Crystal  Space group  Case  Theory  Strain energy [meV atom⁻¹]  Uniaxial stress (tension positive) [GPa]
Ca2ThS4  Cmmm  uniaxially strained by -1.5% along [001]  r2SCAN+D3(BJ)-ATM  1.816  -1.435